KOs2O6 in P-1, no. 2; r2SCAN meta-GGA; partial DOS of Os 5d states at EF per eV and Os atom 0.66; partial DOS of O 2p states at EF per eV and O atom 0.19
YMnGa6 in P4/mmm, no. 123; r2SCAN meta-GGA; mean Y Bader volume 16.7 Å^3; mean Mn Bader volume 13.9 Å^3; mean Ga Bader volume 19.0 Å^3
Ag5BiF8 in I-4m2, no. 119; r²SCAN shifted to the HSE06 gap; refractive index for 589 nm light polarised normal to the c axis 1.91; n (E ∥ c, λ = 589 nm) 1.94
VMoPd3 in C2/m, no. 12; r2SCAN meta-GGA; largest spin magnetic moment in an atom-centered sphere 1.72 μ_B
MoRh6In in P4/mmm, no. 123; r2SCAN meta-GGA (remark: metallic, and in good metals electrons carry most of the heat); Pugh's ductility index (B/G) 1.98; P-wave velocity VP 5.88 km/s; vt 3.23 km/s; Debye sound velocity vD 3.60 km/s; Debye characteristic temperature 439 K; minimum phonon thermal conductivity 1.2 W/(m K)
Rb4HCl2F in P2/m, no. 10; r²SCAN+rVV10; electron effective mass for density of states calculations 1.6 m_e; effective DOS Nc (T = 300 K) 5.2e+19 per cm³; ΔE to next CB 0.46 eV; effective mass of a hole (m*h) 8.1 m_e; density-of-states mass md* for holes 7.3 m_e; effective valence band density of states (300 K) 4.9e+20 per cm³
LiNb13O33 in C2/m, no. 12; r2SCAN meta-GGA; electron effective mass for density of states calculations 1.6 m_e; effective DOS Nc (T = 300 K) 5e+19 per cm³; ΔE to next CB 0.08 eV; effective mass of a hole (m*h) 7.6 m_e; density-of-states mass md* for holes 6.6 m_e; effective valence band density of states (300 K) 4.2e+20 per cm³
C9H7ClN2O2 in P-1; r²SCAN+rVV10; N 2p orbital occupancy per atom 2.7; barycentre of the filled part of the N 2p band referenced to the valence band edge Ev -6.75 eV; Cl 3p orbital occupancy per atom 5.1; barycentre of the filled part of the Cl 3p band referenced to the valence band edge Ev -3.61 eV
SrLa2Mn2O7 in I4/mmm, no. 139; r²SCAN+U; current spin polarization 100 %
PbCu(SO4)(OH)2 in P21/m; r²SCAN+U+rVV10; H 1s orbital occupancy per atom 0.3; barycentre of the filled part of the H 1s band referenced to the valence band edge Ev -6.79 eV; S 3p orbital occupancy per atom 1.2; barycentre of the filled part of the S 3p band referenced to the valence band edge Ev -7.17 eV; O 2p orbital occupancy per atom 4.9; barycentre of the filled part of the O 2p band referenced to the valence band edge Ev -3.99 eV
Ca2Pd4Ga3Si in P-4m2, no. 115; r2SCAN meta-GGA; σ_abs/V for a small spherical nanoparticle in water at λ = 400–700 nm 30 μm²/μm³; σ_abs/V for a small spherical nanoparticle in water at λ = 700–1350 nm 4.0 μm²/μm³
NpP2BrO8 in P-1, no. 2; r2SCAN meta-GGA; energy above the ground-state hull 67 meV per atom; E_coh per atom 5.21 eV per atom; density 4.23 g cm⁻³; heat of formation with spin-orbit effects included -2.292 eV per atom
In4Ge in C2/m, no. 12; r2SCAN meta-GGA; unscreened intraband plasma energy 8.57 eV; lowest of the three principal unscreened plasma energies 8.14 eV; lowest plasmon energy 11.95 eV; negative of the ratio of the real to the imaginary part of the permittivity at 633 nm 1.3; solar-weighted absorptance of an optically thick sample 15 %; fraction of daylight transmitted by a 10-nm-thick film 12 %
C11H6Cl2FN in P-1, no. 2; r²SCAN+rVV10; energy above the ground-state hull 305 meV per atom; E_coh per atom 5.22 eV per atom; density 1.70 g cm⁻³
K2SmBiSe4 in P2/m, no. 10; r²SCAN+rVV10; atomic volume 29.8 Å³/atom
LaYPt2 in Amm2, no. 38; r2SCAN meta-GGA; C44 24.9 GPa; C55 43.0 GPa; C66 36.9 GPa
CaIrZnAl in C2/m, no. 12; r2SCAN meta-GGA; atomic volume 19.6 Å³/atom
magnesium tellurite in Pnma, no. 62; HSE06 hybrid DFT; calculated direct band gap 4.79 eV; calculated Eg (with SOC) 4.72 eV; calculated minimum vertical band gap in the presence of SOC 4.76 eV
C6H8N2O4 in P21/c, no. 14; r²SCAN+rVV10; calculated electronic band gap 3.39 eV
Cs3GeAsSe5 in P21/c, no. 14; HSE06 hybrid DFT; calculated direct band gap 2.77 eV; calculated Eg (with SOC) 2.68 eV
C26H34Cl2N6O4 in P-1, no. 2; r²SCAN+rVV10; C 2p orbital occupancy per atom 2.8; barycentre of the filled part of the C 2p band referenced to the valence band edge Ev -4.82 eV; H 1s orbital occupancy per atom 0.6; barycentre of the filled part of the H 1s band referenced to the valence band edge Ev -6.04 eV; O 2p orbital occupancy per atom 5.0; barycentre of the filled part of the O 2p band referenced to the valence band edge Ev -3.88 eV
La2AgAs in Cmcm, no. 63; r²SCAN+rVV10; saturation magnetisation μ_0M_s 0.028 T; spin polarization ratio at the Fermi level -34 %
Ni9RuAl2 in P4/mmm; r2SCAN meta-GGA; mean Ni Bader volume 12.2 Å^3; mean Ru Bader volume 14.0 Å^3; mean Al Bader volume 5.1 Å^3
Ni2Pd5Al in Pbam, no. 55; r2SCAN meta-GGA; average partial charge on nickel by Bader partitioning 0.32 e; average partial charge on palladium by Bader partitioning -0.53 e; average partial charge on aluminum by Bader partitioning 2.00 e